DFT results

compound	symmetry	case	method	remark	result
tetragonal ditungsten nitride (W2N)	I4_1/amd	freestanding [100]-oriented nanowire, 0.8 nm in diameter,, periodic W12N6 cell of 18 atoms, current parallel to the wire, at 300 K	RPBE on rescaled r2SCAN geometries	not checked against measurements; partly reconstructed from the ideal cut	conductance in the ballistic limit 5.25 G₀; ballistic conductance per unit cross-sectional area 0.789 ×10¹⁵ S/m²; (G_bal/A)/(G_bal/A)_bulk 0.894; σ/σ_bulk (same constant τ) 0.571
cubic AlOs	Pm-3m	freestanding [100]-oriented nanowire, 0.83 nm in diameter,, periodic Al6Os6 cell of 12 atoms, current parallel to the wire, at 300 K	PBEsol on rescaled r2SCAN geometries	not checked against measurements; functionals differ widely on its moments; its moments gain little, and may vanish with more k-points	ballistic conductance at E − E_F = -0.2 eV 9.13 G₀; ballistic conductance at E − E_F = -0.1 eV 10.6 G₀; ballistic conductance at E − E_F = +0.1 eV 8.26 G₀; ballistic conductance at E − E_F = +0.2 eV 7.48 G₀
tetragonal diplatinum silicide (Pt2Si)	I4/mmm	freestanding [110]-oriented nanowire, 0.8 nm in diameter,, periodic Pt12Si6 cell of 18 atoms, current parallel to the wire, at 300 K	RPBE on rescaled r2SCAN geometries	not checked against measurements; very sensitive to the Fermi level	conductance in the ballistic limit 1.18 G₀; ballistic conductance per unit cross-sectional area 0.179 ×10¹⁵ S/m²; (G_bal/A)/(G_bal/A)_bulk 0.335; σ/σ_bulk (same constant τ) 0.0829
cubic AlMo3	Pm-3n	freestanding [111]-oriented nanowire, 0.42 nm in diameter,, periodic Al2Mo6 cell of 8 atoms, current parallel to the wire, at 300 K	PBEsol on rescaled r2SCAN geometries	not checked against measurements; partly reconstructed from the ideal cut; very sensitive to the Fermi level	conductance in the ballistic limit 0.452 G₀; ballistic conductance per unit cross-sectional area 0.251 ×10¹⁵ S/m²; (G_bal/A)/(G_bal/A)_bulk 0.505; σ/σ_bulk (same constant τ) 0.156; ratio of majority-spin to total ballistic conductance 34 %
orthorhombic titanium monosilicide (TiSi)	Pnma	freestanding [010]-oriented nanowire, 1.02 nm in diameter,, periodic Ti10Si10 cell of 20 atoms, current parallel to the wire, at 300 K	PBEsol on rescaled r2SCAN geometries	not checked against measurements	conductance in the ballistic limit 3.85 G₀; ballistic conductance per unit cross-sectional area 0.371 ×10¹⁵ S/m²; (G_bal/A)/(G_bal/A)_bulk 1.41; σ/σ_bulk (same constant τ) 0.799; ratio of majority-spin to total ballistic conductance 38 %
hexagonal rhenium (Re)	P6_3/mmc	freestanding [2-1-10]-oriented nanowire, 0.97 nm in diameter,, 14 atoms per unit cell, T = 300 K, transport along the wire axis	PBEsol on rescaled r2SCAN geometries	not checked against measurements	conductance in the ballistic limit 13.3 G₀; ballistic conductance per unit cross-sectional area 1.39 ×10¹⁵ S/m²; (G_bal/A)/(G_bal/A)_bulk 1.20; σ/σ_bulk (same constant τ) 1.13
tetragonal Al3Os2	I4/mmm	freestanding [110]-oriented nanowire, 0.63 nm in diameter,, periodic Al6Os4 cell of 10 atoms, current parallel to the wire, at 300 K	PBEsol + non-self-consistent spin-orbit coupling on rescaled r2SCAN geometries	not checked against measurements; functionals differ widely on its moments; very sensitive to the Fermi level	ballistic conductance at E − E_F = -0.2 eV 2.82 G₀; ballistic conductance at E − E_F = -0.1 eV 1.81 G₀; ballistic conductance at E − E_F = +0.1 eV 4.12 G₀; ballistic conductance at E − E_F = +0.2 eV 2.77 G₀
hexagonal titanium (Ti)	P6_3/mmc	freestanding [2-1-10]-oriented nanowire, 0.47 nm in diameter,, 3 atoms per unit cell, T = 300 K, transport along the wire axis	PBEsol on rescaled r2SCAN geometries	not checked against measurements	conductance in the ballistic limit 3.53 G₀; ballistic conductance per unit cross-sectional area 1.58 ×10¹⁵ S/m²; (G_bal/A)/(G_bal/A)_bulk 2.43; σ/σ_bulk (same constant τ) 2.13; ratio of majority-spin to total ballistic conductance 56 %
Pd2Al3	P-3m1	free-standing 0.82 nm diameter [0001] nanowire, 17 atoms per repeat, as Al10Pd7, 300 K, current along the wire	PBEsol on rescaled r2SCAN geometries	not checked against measurements	ballistic conductance at E − E_F = -0.2 eV 5.02 G₀; ballistic conductance at E − E_F = -0.1 eV 2.76 G₀; ballistic conductance at E − E_F = +0.1 eV 6.23 G₀; ballistic conductance at E − E_F = +0.2 eV 6.39 G₀
cubic AlSc	Pm-3m	freestanding [111]-oriented nanowire, 0.77 nm in diameter,, periodic Al7Sc7 cell of 14 atoms, current parallel to the wire, at 300 K	RPBE on rescaled r2SCAN geometries	not checked against measurements; partly reconstructed from the ideal cut; very sensitive to the Fermi level	ballistic conductance at E − E_F = -0.2 eV 4.06 G₀; ballistic conductance at E − E_F = -0.1 eV 3.46 G₀; ballistic conductance at E − E_F = +0.1 eV 2.20 G₀; ballistic conductance at E − E_F = +0.2 eV 1.80 G₀
cubic hafnium nitride (HfN)	Fm-3m	freestanding [110]-oriented nanowire, 1.28 nm in diameter,, periodic Hf18N18 cell of 36 atoms, current parallel to the wire, at 300 K	RPBE on rescaled r2SCAN geometries	not checked against measurements; another spin state competes	ballistic conductance at E − E_F = -0.2 eV 5.99 G₀; ballistic conductance at E − E_F = -0.1 eV 5.57 G₀; ballistic conductance at E − E_F = +0.1 eV 5.03 G₀; ballistic conductance at E − E_F = +0.2 eV 6.51 G₀
cubic titanium nitride (TiN)	Fm-3m	freestanding [111]-oriented nanowire, 1.26 nm in diameter,, periodic Ti48N48 cell of 96 atoms, current parallel to the wire, at 300 K	r2SCAN meta-GGA	not checked against measurements; magnetic here, unlike the bulk, perhaps spuriously	conductance in the ballistic limit 5.02 G₀; ballistic conductance per unit cross-sectional area 0.313 ×10¹⁵ S/m²; (G_bal/A)/(G_bal/A)_bulk 0.238; σ/σ_bulk (same constant τ) 0.0794; ratio of majority-spin to total ballistic conductance 51 %